1. a (001) superlattice of perovskite SrTiO3 and SrZrO3, 2 and 2 cation planes in turn, stress-free, space group Pmc21, pseudocubic axes a ≤ b: LDA (remark: not checked against measurements; the cell is polar, so this may be a frozen ferroelectric's response; omits the quantum motion that keeps real SrTiO3 non-polar) P$_{ionic}$ from formal oxidation states 11.9 μC/cm²
2. perovskite cell of 8 BaTiO$_{3}$ units with co-substitution of 1 Ti by In and 1 O by F, lowest arrangement found, stress-free, space group P1, pseudocubic axes a ≤ b ≤ c: LDA (remark: not checked against measurements; the cell is polar, so this may be a frozen ferroelectric's response; includes local shifts around the defects) P$_{ionic}$ from formal oxidation states 15.5 μC/cm²
3. perovskite BaTiO$_{3}$ supercell of 8 formula units with 1 Ba replaced by Bi and another 1 by Na, lowest arrangement found, stress-free, space group P4mm, pseudocubic axes a ≤ b ≤ c: LDA (remark: not checked against measurements; functionals give different space groups; the cell is polar, so this may be a frozen ferroelectric's response; includes local shifts around the defects) P$_{ionic}$ from formal oxidation states 30.0 μC/cm²
4. perovskite BaZrO$_{3}$ with 1 Zr replaced by C in a supercell of 8 formula units, stress-free, space group Cm, pseudocubic axes a ≤ b ≤ c: PBEsol (remark: not checked against measurements; the cell is polar, so this may be a frozen ferroelectric's response; includes local shifts around the defects) P$_{ionic}$ from formal oxidation states 26.0 μC/cm²
5. perovskite BaTiO$_{3}$/BaSnO$_{3}$ (110) superlattice, 3 and 1 cation planes in turn, stress-free, space group Pmm2, pseudocubic axes a ≤ b: r²SCAN+rVV10 (remark: not checked against measurements; the cell is polar, so this may be a frozen ferroelectric's response) P$_{ionic}$ from formal oxidation states 17.6 μC/cm²
6. Ca-doped Sr$_{5}$Ti$_{4}$O$_{13}$ (Ruddlesden-Popper phase, 2 Sr replaced per 2 formula units), lowest arrangement found, stress-free, space group Cc, the ideal Ruddlesden-Popper cell's axes a ≤ b: PBEsol (remark: not checked against measurements; the cell is polar, so this may be a frozen ferroelectric's response; includes local shifts around the defects) P$_{ionic}$ from formal oxidation states 6.9 μC/cm²
7. perovskite KTaO$_{3}$ with 4 Ta replaced by Nb in a supercell of 8 formula units, one quasi-random cell, stress-free, space group Cc, pseudocubic axes a ≤ b ≤ c: r²SCAN+rVV10 (remark: not checked against measurements; the cell is polar, so this may be a frozen ferroelectric's response; the soft mode is very sensitive to the pseudopotentials; includes local shifts around the defects) P$_{ionic}$ from formal oxidation states 15.0 μC/cm²
8. perovskite cell of 8 BaTiO$_{3}$ units with co-substitution of 1 Ba by Na and 1 O by F, lowest arrangement found, stress-free, space group P1, pseudocubic axes a ≤ b ≤ c: PBEsol (remark: not checked against measurements; functionals give different space groups; the cell is polar, so this may be a frozen ferroelectric's response; includes local shifts around the defects) P$_{ionic}$ from formal oxidation states 20.8 μC/cm²
9. W-substituted BaTiO$_{3}$ perovskite (1 W replacing Ti, 1 Ba vacancy, 8-f.u. cell), lowest arrangement found, stress-free, space group R3m, pseudocubic axes a ≤ b ≤ c: PBEsol (remark: not checked against measurements; the cell is polar, so this may be a frozen ferroelectric's response; includes local shifts around the defects) P$_{ionic}$ from formal oxidation states 19.4 μC/cm²
10. perovskite-type CaTiO$_{3}$ in which 1 Ca are replaced by Bi and 1 Ca by K, per 8 formula units, lowest arrangement found, stress-free, space group Pm, pseudocubic axes a ≤ b ≤ c: PBEsol (remark: not checked against measurements; the perovskite cell's tilts and polarity may come from its cation order; functionals give different space groups; the cell is polar, so this may be a frozen ferroelectric's response; includes local shifts around the defects) P$_{ionic}$ from formal oxidation states 37.7 μC/cm²
11. perovskite CaTiO3 with 2 Na for Ca and 2 Nb for Ti in 8 formula units, one quasi-random cell, stress-free, space group P1, pseudocubic axes a ≤ b ≤ c: r²SCAN+rVV10 (remark: not checked against measurements; the perovskite cell's tilts and polarity may come from its cation order; the cell is polar, so this may be a frozen ferroelectric's response; includes local shifts around the defects) P$_{ionic}$ from formal oxidation states 17.0 μC/cm²
12. TiO$_{2}$ in the rutile structure with Ti partially replaced by Y and V (1 and 1, respectively, in 16 formula units), lowest arrangement found, stress-free, space group Cm, the ideal rutile cell's axes a ≤ b: PBEsol (remark: not checked against measurements; the rutile cell can't hold a distortion that may lower it; the cell is polar, so this may be a frozen ferroelectric's response; its symmetry isn't settled; undoped rutile TiO2 comes out much too soft; includes local shifts around the defects) P$_{ionic}$ from formal oxidation states 4.3 μC/cm²
13. anatase polymorph of TiO$_{2}$ with 1 In and 1 Ta incorporated substitutionally at Ti sites for every 16 formula units, lowest arrangement found, stress-free, space group Pm, the ideal anatase cell's axes a ≤ b: PBEsol (remark: not checked against measurements; functionals disagree on whether it's polar; the cell is polar, so this may be a frozen ferroelectric's response; includes local shifts around the defects) P$_{ionic}$ from formal oxidation states 1.2 μC/cm²
14. rutile TiO2 with 2 Al for Ti and 1 O vacancy in 8 formula units, lowest arrangement found, (101) film strained 50% of the way to the lattice of IrO2, space group P1, the ideal rutile cell's axes: LDA (remark: not checked against measurements; the film keeps a shear from its dopants' order; undoped rutile TiO2 comes out much too soft; includes local shifts around the defects) P$_{ionic}$ from formal oxidation states 11.4 μC/cm²
15. rutile TiO$_{2}$ with 2 Ti replaced by Sc and 1 oxygen vacancy in a supercell of 24 formula units, lowest arrangement found, stress-free, space group P1, the ideal rutile cell's axes a ≤ b: r²SCAN+rVV10 (remark: not checked against measurements; the cell is polar, so this may be a frozen ferroelectric's response; undoped rutile TiO2 comes out much too soft; includes local shifts around the defects) P$_{ionic}$ from formal oxidation states 1.5 μC/cm²